{"compound": "GdWSi", "space_group": "P4/nmm, #129", "method": "r2SCAN", "maximum magnetic moment on an individual atom [Bohr magnetons]": 7.23, "volume magnetization μ_0M [T]": 1.49, "absolute value of the spin polarization at E_F [%]": 19, "energy gain of the FM state over the most stable alternative spin configuration [meV per magnetic atom]": 7}